First-principles data

H4K2Mg (I4/mmm, #139), wavelength: 248, thickness: 2000, diameter: 50, bias: 3, gap: HSE06, bands: semilocal
functional: HSE06, without spin-orbit coupling
calculated band gap in the photodiode: 4.50 eV

Au5Cs2In8 (P-3m1, #164)
functional: r2SCAN
shear modulus: 15 GPa
Young's modulus: 39 GPa

Ga6O (R-3m, #166), no spin
functional: HSE06
volume: 21 Å³ per atom

ordered CdSe0.8S0.2 (P3m1, #156)
functional: r2SCAN+rVV10
volume: 28 Å³ per atom

Bi3In (P-3m1, #164)
functional: HSE06, intrinsic part, bands filled at 300 K
spin Hall conductivity in HSE06: 538 ħ/e S/cm
spin Hall conductivity in HSE06 with the spin along its own flow: 460 ħ/e S/cm

O4Pb3Zn (I-43m, #217)
functional: r2SCAN
volume: 15 Å³ per atom

Be3MgSe4 (P-4m2, #115), carriers: holes
functional: a model fitted to full electron-phonon transport (PBEsol, on bands fitted to HSE06's, with spin-orbit coupling)
best power factor with holes, as a mean over directions, by a model fitted to full matrix elements: 6.7 μW/(cm K²)

CdIn (P4/nmm), (102) surface
functional: r2SCAN+rVV10
surface energy: 0.6 J/m²

alpha-CuNb2O6
functional: r2SCAN+U, with HSE06's ε∞
static dielectric constant: 24
expt.: CuNb2O6 (phase not stated): static permittivity = 17.1 (ceramic, microwave frequency)

C2K2Pd(11-20) (P-3m1, #164)
functional: r2SCAN
surface energy: 0.4 J/m²

Ge4Te3S (R3m)
functional: r2SCAN+rVV10
density: 5.62 g/cm³
energy above competing phases: 69 meV/atom
cohesive energy: 3.41 eV/atom

B4NbSc(102) (Immm, #71)
functional: r2SCAN
surface energy: 3.1 J/m²

Mn5O8Zn3 (P1, #1)
functional: r2SCAN+U
remark: with a line 91% as strong at 391 cm⁻¹
frequency of the strongest infrared line: 372 cm⁻¹

ZnMnSe2 (P-4m2)
functional: HSE06
calculated band gap: 2.7 eV

Ca2Ru2O7 (P21)
functional: derived from displacements and Berry phases for the dielectric response (r2SCAN)
mean frequency of the polar vibrations: 186 cm⁻¹

1T-PtS2 (P-3m1), carriers: holes
functional: full matrix elements in PBEsol, on HSE06's bands
hole mobility from full matrix elements: 40 cm²/(V s)

Cl5KMoO(20-1) (C2/m, #12)
functional: r2SCAN+rVV10
surface energy: 0.1 J/m²

Fe3Gd2Ni7 (P2/m, #10)
functional: phonons alone in PBEsol, with the spins held in order, at 300 K
phonon-limited mean free path of electrons at 300 K: 13.5 nm
phonon-limited resistivity at 300 K: 18.19 μΩ cm

Mo2S4Se2Si (P-3m1, #164)
functional: G0W0 with spin-orbit coupling
calculated band gap: 1.5 eV

BiLaO2Se (Cmcm, #63)
functional: HSE06
magnetic moment: 0.0 μB per atom

Ge3Ti5 (P63/mcm, #193)
functional: r2SCAN
resistivity at 300 K of a square wire 8 nm wide in r2SCAN, with any correction for spin-orbit coupling: 45.0 μΩ cm
Drude lifetime of the electrons at 300 K in r2SCAN, with any correction for spin-orbit coupling: 15.4 fs
phonon-limited resistivity at 77 K by Ziman's formula: 6.81 μΩ cm
plasma energy in r2SCAN, with any correction for spin-orbit coupling: 2.38 eV
rise of the phonon-limited resistivity with temperature at 300 K in r2SCAN, with any correction for spin-orbit coupling: 0.381 % per K
ratio of the highest to the lowest resistivity by direction in r2SCAN, with any correction for spin-orbit coupling: 2.09

ordered KIn0.5Ga0.5Sn2(11-2) (Cc, #9)
functional: r2SCAN+rVV10
remark: perhaps lowered by a distortion
surface energy: 0.6 J/m²

Sb4SeS6 (P2), (001) surface
functional: r2SCAN+rVV10
ionization energy: 5.6 eV

PtTe2 (R-3m), spin-orbit: if heavy
functional: the Boltzmann equation for a metal (r2SCAN, scaled by Ziman's formula, with PBEsol's spin-orbit correction)
phonon-limited resistivity at 77 K by Ziman's formula in r2SCAN, with any correction for spin-orbit coupling: 20.56 μΩ cm